DFT results

GeBiSbTe4, two-dimensional (2D) nanosheet, uniaxial strain of +3% parallel to the shortest primitive vector, no Poisson relaxation; DFT (LDA) (remark: doubtful); VBM depth below vacuum 4.6 eV
GeBi2Te4, sheet, -0.5% biaxial strain in its plane; DFT-r2SCAN (remark: doubtful); VBM depth below vacuum 4.7 eV
NiCl2, sheet; DFT-PBE; VBM depth below vacuum 6.6 eV
SnSb2Te4, two-dimensional (2D) nanosheet, ε_biax = +0.8% in plane; DFT-HSE06 (remark: doubtful: the step to a band edge, which was taken from another method's bands, may not hold here); VBM depth below vacuum 5.3 eV
ordered WSe1.5Te0.5, two-dimensional (2D) nanosheet, ε_biax = -2% in plane; DFT-HSE06 (remark: doubtful); VBM depth below vacuum 5.5 eV
WS2 (tungsten disulfide), two-dimensional (2D) nanosheet; DFT-PBEsol; VBM depth below vacuum 5.7 eV
Sb2Te3 (antimony(III) telluride), two-dimensional (2D) nanosheet, +1% in-plane uniaxial strain perpendicular to the shortest lattice vector; HSE06@PBE; VBM depth below vacuum 5.0 eV
GeBi2Se2Te2, two-dimensional (2D) nanosheet; DFT-HSE06 (remark: doubtful: the step to a band edge, which was taken from another method's bands, may not hold here); VBM depth below vacuum 5.1 eV
Sb2STe2, two-dimensional (2D) nanosheet, ε_biax = +2.25% in plane; PBE+D3 (remark: doubtful); VBM depth below vacuum 6.3 eV
MoW2S3Se3, two-dimensional (2D) nanosheet; BLYP (remark: doubtful); VBM depth below vacuum 5.1 eV
GaSe (gallium selenide), two-dimensional (2D) nanosheet, +3% in-plane uniaxial strain perpendicular to the shortest lattice vector; PBE+SOC; VBM depth below vacuum 5.7 eV
GeS (germanium monosulfide), two-dimensional (2D) nanosheet, fixed GeSe cell; DFT-PBE; VBM depth below vacuum 5.2 eV